## In2SnGeTe4 in P2/m
SOGGA results
energy of formation: -0.21 eV/atom

## ZrRuCoAl in F-43m
AM05 results
remark: doubtful: it includes the strain energy of another functional's geometry
energy of formation: -0.61 eV/atom

## Ti3HfO in Pm-3m
r2SCAN meta-GGA results
energy of formation: -1.15 eV/atom

## Ti4MnPd3 in P4/mmm
AM05 results
energy of formation: -0.51 eV/atom

## Mg4Pt2GaGe in P-6m2
DFT-LDA results
energy of formation: -0.66 eV/atom

## CaAuAl4Ge2 in R-3m
PET-OMat-S (machine-learned potential) results
energy of formation: -0.41 eV/atom

## Zr4N in Pm-3m
OFR2 results
energy of formation: -0.82 eV/atom

## Sr2ReRhO6 in R-3
DFT (PBEsol) results
remark: doubtful
energy of formation: -2.02 eV/atom